DFT results

* HgZn4STe4 (space group R3m), (11-20) slab, 4.3 Å slab: DFT-LDA calculated bandgap 2.43 eV
* OsRuFe2P4 (space group Pm): GGA-PBEsol calculated bandgap 0.00 eV
* ZrNi2Cu (space group I4/mmm), (100) surface, 5.7 Å film: HSE03+SOC calculated bandgap 0.00 eV
* Ti2NiAs (space group P21/m): HSE calculated bandgap 0.00 eV
* Ag3Zn3Ga2 (space group C2/m), (010) slab, 8.5 Å slab: HISS calculated bandgap 0.00 eV
* NiPo (space group P63/mmc), (10-10) surface, 7.2 Å film: HSE calculated bandgap 0.00 eV
* Sc2Ag2SnS6 (space group C2/m): HSE calculated bandgap 1.51 eV
* CrB-type YGe (space group Cmcm), (100) surface, 6.4 Å film: GGA-PBEsol calculated bandgap 0.00 eV; vs experiment: bulk YGe (Cmcm): band gap 0 eV (metallic, no gap)
* V4CrIr5 (space group P4/mmm): HSE calculated bandgap 0.00 eV
* ScCoPdAl (space group F-43m), (110) slab, 6.5 Å slab: mBEEF calculated bandgap 0.00 eV
* Bi3As5Se12 (space group Pm): HSE calculated bandgap 1.12 eV
* RhPb2 (space group I4/mcm): PBEsol+DMFT calculated bandgap 0.00 eV; vs experiment: band gap 0 eV (C16, a metal, no gap)
* PdSe (space group P4_2/mmc): DFT-LDA calculated bandgap 0.00 eV; vs experiment: PdSe (B34, P42/m): band gap 0.2 eV (polycrystal, thermal gap, n-type)
* Sc6PtSe2 (space group P-62m), (10-10) surface, 6.5 Å film: r²SCAN calculated bandgap 0.00 eV
* YIr4Ga6 (space group I-42m), (001) slab, 9.2 Å slab: HISS calculated bandgap 0.00 eV
* Rh2PdSi2 (space group P4/mbm), (100) surface, 13.8 Å film: r²SCAN+D3(BJ)-ATM calculated bandgap 0.00 eV
* Y2Zn6Ge3 (space group P-62m), (10-10) slab, 6.5 Å slab: HSE calculated bandgap 0.00 eV
* GaSF (space group P3m1), sheet, 1 layer: PBEsol+D3+SOC calculated bandgap 3.44 eV
* ScZrZn2 (space group P4/mmm), (110) slab, 9.2 Å slab: HSE calculated bandgap 0.00 eV
* CuAl4 (space group R-3m), (0001) surface, 11.1 Å film: HISS calculated bandgap 0.00 eV
* Cs2Rh2NiS4, (110) film, about 8 Å thick (on the ordered crystal's own axes): BEEF-vdW calculated bandgap 0.00 eV
* BaWN3 (space group C2/m), (001) slab, 12.4 Å slab: r²SCAN calculated bandgap 1.54 eV
* Ga2Al3P5 (space group C2), (100) slab, 17.3 Å slab: HSE calculated bandgap 1.21 eV
* Ba2InGaO5 (space group Ima2): HSE calculated bandgap 3.01 eV